First-principles data

zinc-blende Si$_{0.5}$Ge$_{0.5}$, Sn–vacancy defect pair (Sn$_{Ge}$–V$_{Si}$), an ordered alloy, charge +1, spin 1/2, about Cs symmetry by r2SCAN on HSE06 geometries (remark: sensitive to the k-mesh) => spin population summed over all Ge atoms 0.64 electrons, spin population summed over all Si atoms 0.38 electrons, spin population summed over all Sn atoms -0.01 electrons